Computed values

r2SCAN+rVV10 run on orthorhombic PdSnTe (No. 29) finished: computed band gap = 0.0 eV
DFT (r2SCAN) run on rhombohedral AgIrS2 (No. 160) finished: computed band gap = 0.8 eV
G0W0 with spin-orbit coupling run on KTlSe (Pnma) finished: computed band gap = 1.1 eV
DFT (r2SCAN) run on tetragonal LiBa2NpO6 (No. 87) finished: computed band gap = 1.2 eV
hybrid DFT (HSE06) run on SbOBr (Pnma) finished: computed band gap = 3.5 eV
DFT (r2SCAN) run on orthorhombic LiCaCd (No. 44) finished: computed band gap = 0.0 eV
DD-RSH-CAM with spin-orbit coupling run on orthorhombic TlInBr2 (No. 51) finished: computed band gap = 2.0 eV
DFT (r2SCAN) run on K2PbSnO3 (P21) finished: computed band gap = 1.9 eV